DFT results

RbBiS2 [R-3m] by r²SCAN+rVV10 => CBM effective mass 0.28 m0
AgPb2Cl5 [C2/c] by r²SCAN+rVV10 => CBM effective mass 1.00 m0